Calculated properties

Within PBEsol ΔSCF on r²SCAN+rVV10 geometries, a surface O atom (bonded to 2 Hf, and to Sn of the adsorbate; 0.1 Å below the adsorbate-free surface's top heavy atom) beside reacted Sn(NMe2)4 (turned into C8H25N4Sn (with H from the slab, on Hf and O)) on HfO₂(001) (monoclinic, hydroxylated, bridging OH at 7.6 nm⁻²) (coverage 0.95 per nm²) (remark: its lab check passed, but had no case like this; other products may be lower) is found to have an EB(O 1s) (adsorbate-free surface E_vac = 0, calibrated to one experimental line) of 535.22 eV and an O 1s binding energy shift relative to the substrate peak of -0.18 eV.